First-principles data

RhNi2Co2 in C2/m / r²SCAN / elastic constant C44 144 GPa / elastic constant C55 87.0 GPa / elastic constant C66 132 GPa / elastic constant C15 44.4 GPa / elastic constant C25 7.9 GPa / elastic constant C35 -52.8 GPa
GaIrO4 in P21/c / r²SCAN / elastic constant C46 -39.4 GPa
Ca2Rh4InGe3 in P-4m2 / r²SCAN / elastic constant C11 158 GPa / elastic constant C12 91.7 GPa / elastic constant C13 109 GPa / elastic constant C33 165 GPa / elastic constant C44 34.1 GPa / elastic constant C66 55.1 GPa
Al16Co3Sc4 in P4/mmm / r²SCAN / elastic constant C11 195 GPa / elastic constant C12 77.1 GPa / elastic constant C13 48.1 GPa / elastic constant C33 219 GPa / elastic constant C44 64.7 GPa / elastic constant C66 95.4 GPa